monoclinic TlNbO2F2 [Cm, No. 8] was studied in r2SCAN+rVV10, where its K0 equals 42 GPa.
Within G0W0 from r2SCAN, cubic V2TcFe [Fm-3m, No. 225] is found to have a G0W0 quasiparticle lifetime of electrons 2 eV above the Fermi level of 5.0 fs, an inelastic mean free path (IMFP) of 2 eV electrons from G₀W₀ of 1.0 nm, an inelastic mean free path (IMFP) of 5 eV electrons from G₀W₀ of 1.1 nm, a G0W0 quasiparticle lifetime of holes 2 eV below the Fermi level of 8.2 fs and a hot-hole inelastic mean free path λh at 2 eV from one-shot GW of 2.6 nm.
CaAs2O6 [P63/mcm] (temperature: 300) was studied in DFT-HSE06, where its κph at 300 K along the most thermally conductive direction, from the BTE at the HSE06 level equals 25.95 W/(m·K), its Tr(κL)/3 of the isotope-pure crystal at 300 K from the phonon Boltzmann equation with HSE06 equals 20.10 W/(m·K), its 4-phonon scattering normalised by total scattering for heat-transporting modes at 300 K (phonon Boltzmann equation, HSE06 hybrid DFT) equals 3.6 %, its κ-weighted median phonon MFP (HSE06, BTE, 300 K) equals 57.4 nm, its lattice thermal conductivity along the a axis at 300 K from the Boltzmann transport equation with HSE06 equals 25.95 W/(m·K) and its κL along b at 300 K (BTE, HSE06) equals 25.95 W/(m·K).
triclinic SrLaGd2Cu2TaO10 [P-1, No. 2] was studied in r2SCAN+U, where its enthalpy of formation equals -2.97 eV/atom.